Calculated properties

formula & system & method & ⁶⁷Zn quadrupolar coupling constant C$_{Q}$ [MHz] & spin density integrated over the atom's Voronoi cell [electrons] \\
\hline
wurtzite zinc(II) oxide & V$_\text{Zn}$–Ga$_\text{Zn}$ center, charge +1, spin 1, about Cs symmetry, nucleus: Zn with 4 O at 1.94 to 2.00 Å, 2.0 Å from the atom with the most spin, mean of 2 alike, the lower in isotropic coupling's size of 2 such & PBEsol on HSE06 geometries & 11.8 & 0.016 \\